Compound, Symmetry, Functional, Result
Rb5Cs2O2Br3, I4/mmm, r2SCAN+rVV10, ⟨q_Bader⟩(Cs) 0.79 e; ⟨q_Bader⟩(Rb) 0.79 e; ⟨q_Bader⟩(O) -1.50 e; ⟨q_Bader⟩(Br) -0.84 e
RuZnTeO6, P42nm, r2SCAN meta-GGA, E_f -1.2 eV/atom
Nd8CoGa3, P63mc, r2SCAN meta-GGA, density of states at the Fermi level 0.25 per eV per atom
SnNaCsF6, P312, r2SCAN meta-GGA, calculated bandgap energy 6.5 eV
ZrMg14Sc, P4/mmm, r2SCAN meta-GGA, CIELAB lightness L* 87; CIELAB a* 2; b* (CIELAB color) 2; chroma in the CIE L*a*b* colour space 3
AgCo2Se4, Fd-3m, r2SCAN meta-GGA, silver 4d density of states at the Fermi energy per eV per silver atom 0.20; cobalt 3d density of states at the Fermi energy per eV per cobalt atom 0.51; selenium 4p density of states at the Fermi energy per eV per selenium atom 0.48
BaAl2GeO6, C2/c, r2SCAN meta-GGA, formation energy relative to the convex hull 54 meV atom⁻¹; crystal binding energy relative to isolated atoms 5.88 eV/atom; mass density 4.25 g/cm3
MnZr3Sc3Sb2, P-62m, r2SCAN meta-GGA, size of the spin moment per scandium atom with spin-orbit interaction included 0.22 Bohr magnetons; size of the spin moment per zirconium atom with spin-orbit interaction included 0.16 Bohr magnetons; size of the spin moment per manganese atom with spin-orbit interaction included 3.27 Bohr magnetons; net μ_spin (SOC) 1.30 μB per formula unit